Simulation summary

Crystal & Space group & System & Method & M_tot(with vacancy) − M_tot(pristine) [μB] \\
\hline
LuBiTe3 & R3m & neutral Te vacancy & r²SCAN+rVV10 & 0.00 \\